Computed values

the reaction cyclo[CCH(O)CHCHCHCH]* → cyclo[CCCH(O)CHCHCH]* + H* on Ru(10-11) was studied in non-spin-polarized r2SCAN+rVV10//rev-vdW-DF2 in VASP (remark: the same calculation in rev-vdW-DF2 missed its lab check; these minima needn't be the lowest), where its forward energy barrier measured from the nearest reactant-side minimum along the reaction path equals 0.499 eV and its transition-state energy relative to the local minimum just after it on the reaction path equals 0.490 eV.